{"formula": "TlHf3S6", "sg": "P-3m1", "xc": "r2SCAN meta-GGA", "spin polarisation of the current, negative for the minority spin [%]": 0.00, "lowest plasma frequency of any direction [eV]": 0.17, "highest plasma frequency of any direction [eV]": 2.90, "resistivity times mean free path [10⁻¹⁶ Ω m²]": 41.3, "resistivity times mean free path, along the best axis [10⁻¹⁶ Ω m²]": 27.6, "root-mean-square Fermi velocity [10⁵ m/s]": 4.48}
{"formula": "CsGaPH", "sg": "P3m1, #156", "xc": "HSE06 hybrid DFT", "volume [Å³/atom]": 23.1}
{"formula": "W2AlSi3", "sg": "P4mm", "xc": "DFT (PBEsol)", "shear modulus [GPa]": 155, "Young's modulus [GPa]": 375}
{"formula": "Sr₈Sb₄OF₂", "sg": "I4/mmm, #139", "xc": "r2SCAN+rVV10", "formation energy [eV/atom]": -2.13}
{"formula": "RbAgHfTe₃ (rubidium silver hafnium telluride)", "sg": "P2₁/m, #11", "xc": "AMSET without the carriers' screening of phonons (r2SCAN's bands fitted to HSE06's, with spin-orbit coupling)", "mobility of holes at 600 K by AMSET [cm²/(V s)]": 18, "peak power factor with holes at 600 K by AMSET [μW/(cm K²)]": 5.6, "Seebeck coefficient with 10¹⁹ holes per cm³ at 600 K by AMSET [μV/K]": 334, "peak figure of merit with holes at 600 K for an assumed lattice": 0.28, "mobility of holes at 600 K by AMSET along the second-best axis [cm²/(V s)]": 15, "rate at which polar phonons scatter holes in the pure crystal at 600 K [per ps]": 201.5}
{"formula": "Mg₂AlAsN₄", "sg": "Pmn2₁, #31", "case": "temperature: 300", "xc": "HSE06 hybrid DFT", "lattice thermal conductivity along c at 300 K by the Boltzmann equation in HSE06 [W/(m K)]": 74.18}
{"formula": "SrNi₄O₈ (strontium nickel oxide)", "sg": "R3̄m, #166", "xc": "r2SCAN+U", "formation energy [eV/atom]": -1.26}
{"formula": "(112̄0) intermetallic Mg₃MnNi₈ surface", "sg": "R3m, #160", "xc": "r2SCAN meta-GGA", "surface energy [J/m2]": 1.91}